We ran HSE06@PBE on Ga$_{2}$Al$_{2}$SbAs$_{3}$ (space group Fmm2) (at 1 gigapascals) and found that its theoretical band-gap energy is 1.30 eV.